DFT results

We ran DFT (PBEsol) on NbO6RbSrTi [Cm] and found that its refractive index by PBEsol's electronic permittivity is 2.33 and its lowest phonon that joins the band edges is 11.4 meV.

As measured, MoO3 (Pnma) has a refractive index of 2.3. We ran DFT (PBEsol) on MoO3-II [P21/m] and found that its refractive index by PBEsol's electronic permittivity is 2.34 and its lowest phonon that joins the band edges is 11.2 meV.